Computed values

formula; space group; case; method; remark; IP [eV]
Sn3S4Se2; -; sheet; r2SCAN meta-GGA; -; 6.52
rhenium ditelluride (ReTe2); -; neutral Te vacancy (VTe) (site 2 of 4) in a sheet, 36-atom host supercell; r2SCAN meta-GGA; doubtful; 4.57
GdCuO2; -; (11-20) film, about 7 Å thick (on the ordered crystal's own axes), with La for the outermost Gd; r2SCAN meta-GGA; -; 3.29
lead polonide (PbPo); Fm-3m, No. 225; (001) surface plane, film 6.6 angstroms in thickness; rVV10; -; 4.50
Zn3SeTe2 (010); Cc, No. 9; film 18.8 angstroms in thickness; GGA-PBEsol; -; 5.23
Ca2CdO3; P-3m1; (10-10) surface, 8.8 Å film; r2SCAN meta-GGA; -; 3.50
scandium(III) iodide (ScI3); R-3, No. 148; 2D sheet, number of layers: 4; HSE06+D3; -; 6.91
Cd6Se5Te (10-10); P31m, No. 157; film 19.6 angstroms in thickness; vdW-DF; -; 5.57
MgMnBi2S4Br2 (010); C2/m, No. 12; film 7.8 angstroms in thickness; r2SCAN meta-GGA; not the ground state; 5.64
NaSO2Br (010); P2_1/m, No. 11; film 8.2 angstroms in thickness; HSE06 hybrid DFT; -; 7.18
YScO3; R-3; (10-11) surface, 13.6 Å film; HSE03+SOC; -; 5.44
Sn2HfF8; -; neutral Sn vacancy (VSn) in a sheet, 33-atom host supercell; r2SCAN meta-GGA; -; 7.45